Calculated properties

Calculations on substitutional Fe on the Pt site (FePt) (next to 3 Ca, 3 In, 1 La and 4 Pt) in CaLaPt4In2 (P-6m2) (1 in 16) with r2SCAN+rVV10 (remark: doubtful) yield a net spin magnetic moment per cell of 2.299 μB. With DFT-PBEsol, we obtain for the (001) surface of TaMoB (Cmcm) (7.9 Å film) a mean density of states in a window of roughly ±0.2 eV centred on EF of 0.704 states/eV per atom. Calculations on CaNbO3 (R3c) with MACE-MPA-0 (machine-learned potential) yield a volume of 12.8 Å3/atom. With MACE-MPA-0 (machine-learned potential), we obtain for NiAu4Ag (P4/mmm) a formation energy of 0.01 eV atom⁻¹.